DFT results

Calculations on monoclinic K2PbCl4 [C2/m] (ε_biax = -0.8% in the (001) plane) with GGA-PBEsol yield an atomic volume of 30.2 Å^3/atom.